When an extra Cl atom in amorphous Ru37Ta37N26 (in one cell, at the most stable site, with nearby atoms N 2.64, Ta 2.64, Ta 2.66, Ta 2.69, N 2.77, Ta 2.82, N 2.88, N 2.89, N 2.90, Ta 2.92, Ta 3.36 Å away, without zero-point energy) is calculated with PBEsol on rescaled r2SCAN geometries (remark: not checked against measurements; a learned potential made the glass), the solution energy per atom at the most stable site relative to Cl₂ gas is -1.51 eV.

When adsorbed OOH on the rhodium (111) surface already bearing 1.9 methylcyclopentadienyl groups per square nanometer (surface cell area 1.57 nm²) is calculated with rev-vdW-DF2 (remark: an adsorbed state may be short-lived), the shortest O-Rh distance (adsorbate O, surface Rh) is 2.09 Å, the oxygen–oxygen bond length in the adsorbate is 1.55 Å and the d(O–H) in the adsorbate is 0.99 Å.

We ran HSE06 on r2SCAN geometries on an O atom (bonded to 2 Ga and 1 Zn at 1.88 to 1.95 Å) in a-InGaZnO (In:Ga:Zn = 1:2:1) (defect-free quenched configuration #8) (remark: such values missed their lab check; a learned potential made the glass) and found that its ¹⁷O quadrupole coupling constant (C_Q) is 4.35 MHz.

We ran HISS on interstitial H near the interface of HfO2/SiO2 on Si(110) (0.6 Å into the Si from interface 1, the upper (110) face of Si against SiO2, bonded to 1 Si at charge +1, bonded to 1 Si at charge -1) (remark: one site in one model; one charge is only metastable; the same calculation in HSE06 missed its lab check) and found that its (+1/0) charge transition level above the Si VBM is 1.59 eV.

We ran TASK on near-interfacial Cl_i defect in an a-HfO₂/a-In₃GaZn₂O₈ stack (interface 2, 0.3 Å into a-In₃GaZn₂O₈, charge +1: bonded to 1 O + 1 Zn, charge -1: bonded to 2 Hf + 1 Zn) (remark: one site in one model; includes a wider rearrangement of the stack; the defect moves or rebonds away from this site; not converged with the cell's size; the same calculation in HSE06 missed its lab check) and found that its effective correlation energy U (negative for negative-U behavior), charge state 0 is -1.00 eV.

We ran LAK on r2SCAN geometries on a Zn atom (neighbours O at 1.97, 1.98 and 1.98 Å; H at 1.59 Å; nearest metal Zn at 2.84 Å; 1.59 Å from the defect) at an O vacancy with one H 2.5 Å away (charge -1; as H on metal; the missing O was bonded to 2 In and 2 Zn; the metals nearest to the vacant site are In at 1.6 Å, In at 1.9 Å, In at 2.5 Å, Zn at 2.5 Å and Zn at 2.8 Å) in a-InGaZnO (In:Ga:Zn = 5:1:6) (remark: such values missed their lab check; a learned potential made the glass; it may ionize in a larger cell; metals trap two of the electrons, and in HSE06 such forms are almost never as stable as charge +1; includes a lasting rearrangement of the glass) and found that its ⁶⁷Zn quadrupolar coupling constant C_Q is 12.4 MHz and its EFG asymmetry parameter η is 0.07.

When an extra C atom in amorphous Ru70Ta30 (in one cell, at the most stable site, with nearby atoms Ru 2.05, Ru 2.11, Ru 2.13, Ru 2.16, Ta 2.35, Ru 2.36, Ta 2.49 Å away) is calculated with r2SCAN (remark: a learned potential made the glass), the ω_min of the three C vibrational modes in the frozen-host approximation is 349 cm⁻¹, the ν_2 of C (fixed host, ν_1 ≤ ν_2 ≤ ν_3) is 463 cm⁻¹ and the highest of the three C vibrational frequencies with host atoms fixed is 552 cm⁻¹.

We ran DD-PBE0 on HSE06 geometries on an Y–Y defect pair (Y_Hf–Y_Hf) in orthorhombic HfO₂ (space group Pca2₁) (charge -1, spin 1/2, about C1 symmetry, nucleus: O with 2 Hf at 2.05 to 2.09 Å and 2 Y at 2.19 to 3.02 Å, 2.67 Å from the atom with the most spin) (remark: this charge is never the stable one; the electron may be partly the host's own) and found that its ¹⁷O Fermi contact term is -8.69 MHz, its ¹⁷O anisotropic HFCC A_aniso (A∥ = A_iso + 2A_aniso) is -9.71 MHz, its quadrupolar coupling constant χ of oxygen-17 is 1.55 MHz and its Voronoi spin population of the atom is 0.056 electrons.

When gaseous GePhCl3 (name: trichloro(phenyl)germane) is calculated with G0W0@ωB97X-D3(BJ)//ωB97X-D3(BJ), the vertical ionization energy from occupied level 1 (counted from the HOMO, degenerate levels as one) is 9.9 eV, the vertical ionization energy from occupied level 2 (counted from the HOMO, degenerate levels as one) is 11.4 eV, the vertical ionization energy from occupied level 3 (counted from the HOMO, degenerate levels as one) is 11.7 eV, the vertical ionization energy from occupied level 4 (counted from the HOMO, degenerate levels as one) is 11.9 eV, the vertical ionization energy from occupied level 5 (counted from the HOMO, degenerate levels as one) is 12.4 eV and the vertical ionization energy from occupied level 6 (counted from the HOMO, degenerate levels as one) is 12.9 eV.

When the reactant complex of the gas-phase protolysis W(NH2)3Cl2 + NH3 → W(NH2)4Cl + HCl (doublet) is calculated with ωB97X-D3(BJ), the interatomic distance R(W-Cl) for the bond cleaved during the reaction is 2.36 Å, the Mayer bond order of the reaction's scissile W–Cl bond is 0.95, the interatomic distance R(H-N) for the bond cleaved during the reaction is 1.01 Å, the Mayer bond order of the reaction's scissile H–N bond is 0.96, the distance between the W and N atoms that become bonded in the reaction is 2.35 Å and the Mayer bond order for the tungsten–nitrogen bond established in the course of the reaction is 0.39.

When the reaction MoCp2Cl2* → MoCpCl2* + (Cp)* on Mo(110) precovered with 9.1 NH per nm² (1.75 nm² cell) is calculated with RPBE//rev-vdW-DF2 (remark: the layer has a lower arrangement that the search missed; the layer rearranges into a higher form than its reference, and a lower one may exist; any barrier to entering the layer is left out; only an estimate, as no saddle converged), the E_TS − E(gas-phase reactant) is 1.55 eV.

We ran PBE0-D3(BJ)/SMD//B3LYP-D4 on the aqueous reaction HF + SiF3(SiH2SiH3) → SiF4 + Si2H6 (undissociated molecules at 1 mol/L in pure water, no explicit solvent) (remark: checked against only a few measurements; the continuum hydrates HF too weakly) and found that its change in Gibbs energy on reaction at 25 °C is -110.7 kJ/mol.

We ran binary-encounter-Bethe (BEB) theory on G0W0 levels//ωB97X-D3(BJ) on gaseous SiCl3(OH) (name: trichloro(hydroxy)silane) (remark: not checked against measurements) and found that its k_iz (Maxwellian, T_e = 2 eV) is 1.7e-16 m³/s, its k_iz (Maxwellian, T_e = 3 eV) is 1.9e-15 m³/s, its k_iz (Maxwellian, T_e = 5 eV) is 1.5e-14 m³/s and its k_iz (Maxwellian, T_e = 10 eV) is 9e-14 m³/s.

When V_O near the a-HfO₂/1L-WS₂ interface (site in the amorphous HfO₂ film, 3.0 Å off interface 2, CN = 4 (Hf)) is calculated with HSE06+D3(BJ) (remark: one site in one model; a nearby site is lower; a lower state of another sort isn't counted; a lower structure may be missing; this method missed its lab check), the effective correlation energy U (negative for negative-U behavior), charge state +1 is 0.13 eV.

We ran rev-vdW-DF2 on the elementary step SiH₃N(CH₃)₂* → N(CH₃)₂* + SiH₃* on the Si-terminated tetragonal MoSi₂(112) slab bearing 6.5 Br per nm² (surface cell area 1.24 nm²) (remark: this method missed its lab check on clean surfaces' barriers; the layer has a lower arrangement that the search missed; the barrier may be too high, as the path starts above the reactants' lowest state; the surface itself rearranges) and found that its E_TS − E(gas-phase reactant) is 1.37 eV and its ΔE_TS relative to the clean surface (gas-phase reference for both) is 2.20 eV.

When Cr replacing Ga (Cr_Ga) in wurtzite GaN (neutral charge state, spin moment 3 μ_B, defect density 1×10²⁰ cm⁻³) is calculated with HSE06 (partly with r2SCAN force constants) + T-matrix and Boltzmann transport (remark: the same calculation in r2SCAN missed its lab check; leaves out scattering by the defect's spin or reorientation; from a small supercell, whose images affect the defect strongly; the force constants are rough), the mean defect-induced phonon scattering rate at 1 THz is 0.30 ns⁻¹, the mean defect-induced phonon scattering rate at 1.5 THz is 1.7 ns⁻¹, the mean defect-induced phonon scattering rate at 2 THz is 6.3 ns⁻¹, the mean defect-induced phonon scattering rate at 3 THz is 41 ns⁻¹, the mean defect-induced phonon scattering rate at 4 THz is 48 ns⁻¹ and the mean defect-induced phonon scattering rate at 6 THz is 16 ns⁻¹.